Simulation summary

Q: What does PBEsol give for yttrium replacing scandium in Mg1 N1 O1 Sc1 (No. 123) (substituted fraction x = 1/8)?
A: The energy of substitution is 0.99 eV.

Task: estimate the PBEsol result for the Co1 Mo2 Ni2 Si4 (11-20) surface (No. 164) (film thickness 5.6 Å).
Answer: electronic DOS in a window of about ±0.2 eV centered on the Fermi energy 0.865 states/eV per atom

Task: estimate the vdW-DF2 result for the Al3 Ni1 Sc3 Si2 (10-10) surface (No. 189) (film thickness 17.0 Å) (remark: doubtful: it includes the strain energy of another functional's geometry).
Answer: γ_surf 1.04 J/m^2

Q: What does r²SCAN give for the Ag1 S2 (001) surface (No. 205) (film thickness 15.3 Å)?
A: The mean nearest-neighbour (NN) spacing is 2.213 Å, the slab thickness between the outermost nuclei is 13.61 Å and the shortest interatomic distance d_min is 2.004 Å.

Task: estimate the HISS result for the Mg2 O8 V3 (100) surface (No. 12) (film thickness 4.9 Å).
Answer: net magnetization 0.23 μB/atom

Q: What does r²SCAN give for Mn3CrGa2 (Amm2)?
A: The electronic DOS in a window of about ±0.4 eV centered on the Fermi energy is 0.833 states/eV per atom and the excess enthalpy over a mechanical mixture of I4/mmm Mn2Ga and I4/mmm Cr2Ga is -14.65 meV per atom.

Q: What does MS1 give for the (10-10) surface of VMoP2 (P-3m1) (8.1 Å film)?
A: The γ_surf is 1.74 J/m^2.

Q: What does HSE06 give for neutral antisite selenium on the indium sublattice (next to 4 Se) in Cu1 In5 S4 Se4 (No. 111) (28-atom host supercell) (remark: doubtful)?
A: The net spin magnetic moment per cell is 0.000 Bohr magnetons and the largest local magnetic moment (spin contribution) is 0.000 Bohr magnetons.

Task: estimate the PBEsol result for a film with its surfaces parallel to the (001) planes of Ru6 Ti5 W1 (~13 Å thick ({110} of the parent cubic lattice), outermost Ru replaced by Rh).
Answer: mean nearest-neighbour (NN) spacing 2.605 Å, thickness between the outermost atoms 11.04 Å and distance from a substituted site to the nearest host atom in the film 2.524 Å

Q: What does r2SCAN+rVV10 give for a 2D sheet of ordered HfS1.2Se0.8 (No. 12) (2-layer-thick film)?
A: The ionisation energy is 6.24 eV.

Task: estimate the PBEsol result for a (001) slab of LaVO4 (lanthanum vanadate) (No. 88) (film thickness 5.9 Å).
Answer: ionisation energy 6.82 eV

Q: What does HSE06 give for Au substituting for Si in beta-MoSi2 (P6222) (1 in 18)?
A: The calculated widest gap in the density of states around EF is 0.211 eV and the calculated energy separation between the highest filled and lowest empty states is 0.000 eV.

Task: estimate the HSE06 result for hexagonal yttrium disilicide.
Answer: electronic DOS in a window of about ±0.4 eV centered on the Fermi energy 0.441 states/eV per atom

Task: estimate the optPBE-vdW result for Ga substituting for Hg (site 1 of 4) in CdHg4Zn3Te8 (Cm) (1 in 12) (remark: doubtful: it includes the strain energy of another functional's geometry).
Answer: energy of substitution -0.28 eV

Q: What does BEEF-vdW give for a neutral aluminum-site vacancy (next to 6 Al, 1 Ir and 6 Pd) in Al4 Ir1 Pd3 (No. 146) (32-atom host supercell)?
A: The electronic DOS in a window of about ±0.4 eV centered on the Fermi energy is 0.398 states/eV per atom.

Q: What does MS-PBEl give for the (001) surface of LaScIn (P4/nmm) (7.8 Å film) (remark: doubtful)?
A: The electronic DOS in a window of about ±0.2 eV centered on the Fermi energy is 1.361 states/eV per atom.

Task: estimate the SevenNet-0 (machine-learned potential) result for the ordered Mg0.5Cd0.5S (11-20) surface (No. 160) (film thickness 10.2 Å).
Answer: γ_surf 0.49 J/m^2

Q: What does HSE06 give for a film with its surfaces parallel to the (110) planes of As2 Cs2 Ga2 O1 (thickness t ≈ 8 Å (ordered-cell indices), Tl substitution at the outermost Cs sites)?
A: The ionisation energy is 4.90 eV.

Task: estimate the PBEsol result for vanadium replacing titanium (site 1 of 2) in 6H-BTO (substituted fraction x = 1/6).
Answer: net spin magnetic moment per cell 1 Bohr magnetons and largest local magnetic moment (spin contribution) 0.704 Bohr magnetons

Q: What does rVV10 give for Ni1 Pd1 Ta1 Te3 (No. 11)?
A: The bulk modulus B0 is 38 GPa.

Q: What does HSE06 give for a film with its surfaces parallel to the (100) planes of Ge1 Sb1 Ta1 (thickness t ≈ 7 Å (ordered-cell indices), Nb substitution at the outermost Ta sites)?
A: The workfunction is 4.26 eV.

Task: estimate the PBEsol result for a neutral fluorine-site vacancy in F2 Fe1 O8 P2 V1 (No. 2) (28-atom host supercell).
Answer: calculated energy separation between the highest filled and lowest empty states 0.000 eV

Task: estimate the r2SCAN+SOC result for the B4 Nb3 (100) surface (No. 71) (film thickness 7.8 Å).
Answer: electronic DOS in a window of about ±0.2 eV centered on the Fermi energy 0.272 states/eV per atom

Task: estimate the r²SCAN result for Bi3 In8 P5 (No. 5).
Answer: formation enthalpy -0.11 eV/atom